Calculations on breakdown of Al(CH2CHCH2)(C2H5)2 already adsorbed on Al/Ir-terminated IrAl(110) into Al(C2H5)2* and CH2CHCH2* with rev-vdW-DF2 yield a length of the breaking Al-C bond in the transition state of 2.96 Å, a transition-state imaginary-mode wavenumber with immobile slab atoms, sign dropped of 142 cm-1, a total net Bader charge of the adsorbed species in the TS geometry of 0.27 e and a ZPE(TS) − ZPE(reactant state) of -0.04 eV. Calculations on the reaction Al(C2H5)2I* → Al(C2H5)I* + C2H5* on Al-terminated θ-CuAl2(001) with rev-vdW-DF2 yield a length of the breaking Al-C bond in the transition state of 2.63 Å, a transition-state imaginary-mode wavenumber with immobile slab atoms, sign dropped of 81 cm-1, a total net Bader charge of the adsorbed species in the TS geometry of -0.55 e and a ZPE(TS) − ZPE(reactant state) of -0.01 eV. With rev-vdW-DF2, we obtain for breakdown of Al(C2H5)Br already adsorbed on Al/Sc-terminated Al3Sc(111) into AlBr* and C2H5* a length of the breaking Al-C bond in the transition state of 2.58 Å, a transition-state imaginary-mode wavenumber with immobile slab atoms, sign dropped of 131 cm-1, a total net Bader charge of the adsorbed species in the TS geometry of -1.05 e and a ZPE(TS) − ZPE(reactant state) of -0.04 eV.